According to r²SCAN, monoclinic WMnYRbO$_{6}$ (No. 4) has an average volume per atom of 14.1 Å³ per atom.

At the HSE06 fit to orders level, NiSeO4 (Cmcm) (transition: Néel) shows a T_N^MF (HSE06, energy mapping) of 31 K, a Curie-Weiss temperature from HSE06 energy mapping of -45 K, a spin-wave bandwidth (HSE06, total-energy mapping) of 12 meV and a magnon velocity from HSE06 energy mapping of 6.3 km/s.